Within r2SCAN meta-GGA, Hg2MnPt3Se6 [P-3m1] is found to have a Se p contribution to the DOS at the Fermi level of 46 %.
Pt5Se4 [P21/c] was studied in r2SCAN meta-GGA, where its Se p contribution to the DOS at the Fermi level equals 40 %.
CuSc2Se4 [Fd-3m] was studied in r2SCAN+rVV10, where its Se p contribution to the DOS at the Fermi level equals 66 %.
Cs2NbSe6Ti [Cm] was studied in r2SCAN+rVV10, where its Se p contribution to the DOS at the Fermi level equals 95 %.
Within r2SCAN meta-GGA, MnRbSe2 [I-4m2] is found to have a Se p contribution to the DOS at the Fermi level of 76 %.